DFT results

Rb3AgSi4 in #59 / HSE / computed band gap: 1.72 eV